DFT results

Task: estimate the r²SCAN+rVV10 result for the band of the antisymmetric N-H stretch of weakly hydrogen-bonded NH2 bonded to Si (one mode per cell) at the reacting site before the step N-H* + SiMe3(NMe2) → N-SiMe3* + HNMe2 on α-cristobalite SiO2(101) with 4.9 NH2 per nm² (1.6 nm² cell) (remark: such values missed their lab check in r2SCAN+rVV10; one of several forms of this termination).
Answer: harmonic wavenumber 3609 cm-1 and harmonic wavenumber with D in place of H 2655 cm-1

Q: What does GGA-PBEsol give for the band of the wag of CH2 bonded to C and N (mixed with the umbrella of CH3 bonded to C; 3 modes per cell) at the reacting site after the step Si-H* + Hf(NEtMe)4 → Si-Hf(NEtMe)3* + HNEtMe on Si(100)-(2×1):H with one H bonded to each Si of every dimer (cell covering 1.2 square nanometres) (remark: the product may have lower forms)?
A: The harmonic wavenumber (intensity-weighted mean) is 1307 cm-1.

Task: estimate the RPBE at r²SCAN's lattice result for a nitrogen substitutional on oxygen next to a hydrogen interstitial (N_O–H_i) in ferroelectric orthorhombic hafnium oxide (charge -2, at a 4-fold site of O, C1 symmetry, local vibrational mode: the highest of 3).
Answer: harmonic wavenumber 1533 cm-1